## bare Pnma-NiSi(010) (shortest cell edge along b), surface Ni atom (bonded to 4 Si, and to Cl of the adsorbate; 0.1 Å above the adsorbate-free surface's top heavy atom; one of 2 alike) beside intact adsorbed SiHCl3, at a coverage of 0.89/nm²
PBEsol ΔSCF on r2SCAN+rVV10 geometries results
remark: its lab check passed, but had no case like this; the thin slab distorts; the surface is metastable, as it has a lower form; its calibration, in a metal, may not carry over; at best metastable, as a reacted form is lower
core-level Ni 2p3/2 binding energy (from the Fermi level, calibrated to one measured line): 852.85 eV

## NiAl(110) (clean surface), surface Ni atom (bonded to 6 Al and 4 Ni, and to Si of the adsorbate; 0.2 Å below the adsorbate-free surface's top heavy atom) beside intact adsorbed SiF4, at a coverage of 1.08/nm²
RPBE ΔSCF on r2SCAN+rVV10 geometries results
remark: its lab check passed, but had no case like this; partly dissociated, with a bond stretched by over 18%
core-level Ni 2p3/2 binding energy (from the Fermi level, calibrated to one measured line): 853.31 eV
core-level Ni 2p3/2 binding-energy shift (relative to the substrate's own line): 0.44 eV